Computed values

Q: What does r²SCAN give for a neutral Ta-on-Pt antisite (site 4 of 4) in Ta2Pt9In (P4/mmm) (24-atom cell, from the pure elements)?
A: The formation enthalpy is 0.49 eV.

Task: estimate the vdW-DF-cx result for neutral interstitial B (Bᵢ) in strontium yttrium platinum phosphide SrYPt₂P₂ (#164) (24-atom cell, from the pure elements) (remark: doubtful: it includes the strain energy of another functional's geometry).
Answer: formation enthalpy 1.56 eV

Q: What does r²SCAN give for a neutral Ag vacancy in Au2AgTe4 (C2/c) (28-atom cell, from the pure elements)?
A: The formation enthalpy is 0.82 eV.

Q: What does r2SCAN+D3(BJ) give for a neutral vacant Si site (Va_Si) in calcium copper indium silicide Ca₃CuIn₃Si₂ (#157) (27-atom cell, from the pure elements)?
A: The formation enthalpy is 0.82 eV.

Q: What does GGA-PBEsol give for neutral Sn on the S site (Sn_S) (site 1 of 2) in Cd1 Cu2 S3 Se1 Sn1 (#8) (32-atom cell, from the pure elements)?
A: The formation enthalpy is 2.31 eV.

Task: estimate the LAK result for a neutral native Nb interstitial (Nbᵢ) in barium titanium niobium oxide Ba₂TiNbO₆ (#123) (30-atom cell, from the pure elements) (remark: doubtful: it includes the strain energy of another functional's geometry).
Answer: formation enthalpy 8.56 eV

Task: estimate the r²SCAN result for a neutral vacant Se site (Va_Se) (next to 3 Pb and 3 Sn) in Pb2 Se2 Sn1 Te1 (#156) (24-atom cell, from the pure elements).
Answer: formation enthalpy 2.38 eV

Q: What does GGA-PBEsol give for a neutral Ir vacancy in IrIn5 (I4/mcm) (24-atom cell, Ir-rich) (remark: doubtful)?
A: The formation enthalpy is 1.10 eV.